First-principles data

CoSi2(111) without adsorbates, its outer trilayer consisting of one Co plane between two Si planes, surface Si atom (bonded to 3 Co and 3 Si, and to O of the adsorbate; 0.1 Å below the adsorbate-free surface's top heavy atom) beside intact adsorbed EtOH, coverage = 0.91/nm2 / r2SCAN+rVV10 / shortest bond length Si-Co: 2.26 Å / longest bond length Si-Co: 2.27 Å / shortest bond length Si-Si: 2.55 Å / longest bond length Si-Si: 2.59 Å / bond length Si-O (to the adsorbate): 1.88 Å